Q: What does DFT (PBE) give for InGa₂AlSb₄ (Cm, No. 8) (remark: doubtful)?
A: The shear modulus (Hill average) is 24.94 GPa, the Young's modulus (Hill average) is 62.61 GPa, the Poisson's ratio (Hill average) is 0.255, the Vickers hardness (empirical estimate) is 3.766 GPa, the longitudinal speed of sound in a polycrystal is 3.901 km/s and the transverse speed of sound in a polycrystal is 2.236 km/s.

Q: What does SevenNet-0 (machine-learned potential) give for InBi (F4̄3m, No. 216)?
A: The shear modulus (Hill average) is 10.34 GPa and the Young's modulus (Hill average) is 28.06 GPa.